{"compound": "Ga5AsSb4", "space_group": "Imm2, no. 44", "method": "DFT-PBE", "lattice constant a [Å]": 4.336, "lattice constant b [Å]": 21.66, "lattice constant c [Å]": 6.115, "density [g/cm³]": 5.266, "mean distance to the nearest neighbour [Å]": 2.614}
{"compound": "TbCoCd4", "space_group": "P-62m, no. 189", "method": "DFT-PBE", "lattice constant a [Å]": 10.01, "lattice constant c [Å]": 4.371}
{"compound": "Pb2NbTiO6", "space_group": "P4/mmm", "method": "SevenNet-l3i5 (machine-learned potential)", "lowest optical phonon at the zone centre (negative if imaginary) [cm⁻¹]": -39.24}
{"compound": "Ga2PAs", "space_group": "F-43m, no. 216", "method": "DFT (LDA)", "density [g/cm³]": 4.908, "mean distance to the nearest neighbour [Å]": 2.362, "lattice constant a [Å]": 10.99}
{"compound": "AgCu4", "space_group": "C2/m, no. 12", "system": "-1% biaxial strain in the (100) plane", "method": "DFT-r2SCAN", "volume [Å³ per atom]": 13}
{"compound": "Fe2GaSb", "space_group": "P2_1, no. 4", "system": "-1.6% biaxial strain in the (001) plane", "method": "DFT-PBE", "density of states within about 0.2 eV of the Fermi level [states/eV per atom]": 0.927, "spin polarisation near the Fermi level [%]": -54.44, "largest spin moment on one atom [μB]": 1.799, "energy relative to the unstrained cell [meV/atom]": 4.839, "mean in-plane stress, positive in tension [GPa]": -3.181}
{"compound": "yttrium oxide chloride", "space_group": "P4/nmm, no. 129", "method": "DFT-PBEsol", "lowest optical phonon at the zone centre (negative if imaginary) [cm⁻¹]": 98.74, "mean electronic relative permittivity": 4.421, "long-wavelength refractive index (mean over directions)": 2.103, "birefringence (extraordinary less ordinary index)": -0.063}
{"compound": "Li8HfO6", "space_group": "R-3, no. 148", "method": "DFT-PBE", "remark": "doubtful", "electron effective mass [electron masses]": 1.52}